Computed values

We ran transition-state theory on rev-vdW-DF2//r2SCAN+rVV10 on (2,4-dimethylpentadienyl)(ethylcyclopentadienyl)ruthenium adsorbed on bare W(110) (1.13 nm² cell, gas at 10 Pa) (remark: this method missed its lab check on desorption; crowded by its periodic images; the adsorbed molecule has a nearly broken bond) and found that its log10 of the equilibrium fractional coverage by the intact molecule at 250 °C, ignoring reactions is 0.0.
When MoO2Cl2 adsorbed on a full inhibitor layer of trimethoxy(propyl)silane (bound by Si(nPr)(OMe)3 + H* → SiC5H13O2* + CH4O; 2.8 per nm²), less one molecule per cell, on OH-terminated amorphous SiO2 (4.1 OH nm⁻²) (1.45 nm² cell, gas at 10 Pa) is calculated with transition-state theory on HSE06-D3(BJ)//r2SCAN+rVV10 (remark: not checked against measurements; one patch of a glass that a learned potential made; the slab has a lower form; with estimated vibrations), the log10 of the equilibrium fractional coverage by the intact molecule at 400 °C, ignoring reactions is -6.8.
We ran transition-state theory on ωB97M-V//r2SCAN+rVV10 on HfCl4 adsorbed on OH- and NH-terminated β-Si3N4(0001) (6.0 OH/nm², 6.0 NH/nm²) (1.50 nm² cell, gas at 10 Pa) (remark: not checked against measurements; includes a surface proton's move; the slab has a lower form) and found that its log10 of the equilibrium fractional coverage by the intact molecule at 250 °C, ignoring reactions is 0.0.